DFT results

## Ce2Ru2Tl intermetallic in Cmmm
the RPA on formation and cohesion (on r²SCAN's orbitals) results
ACFDT-RPA formation energy: -0.314 eV/atom

## Ba2TeCl2 in Pnma
the RPA on formation and cohesion (on r²SCAN's orbitals) results
ACFDT-RPA formation energy: -2.46 eV/atom
cohesive energy in the random-phase approximation: 4.09 eV/atom